Computed values

* bare Ir(111), surface Ir atom (bonded to 9 Ir, and to C of the adsorbate; 0.1 Å above the adsorbate-free surface's top heavy atom; one of 3 alike) beside the adsorbed product of the step Pt(MeCp)Me3 → C9H15Pt* + H* (Pt(MeCp)Me3 dissociates at a C-H bond of the ring's methyl), coverage 0.98 per nm²: r2SCAN+rVV10 (remark: the product may have lower forms) lower end of the Ir–Ir bond-length range 2.70 angstrom, Ir-Ir bond length (max) 2.77 angstrom, Ir(surface)-C(adsorbate) bond distance 2.12 angstrom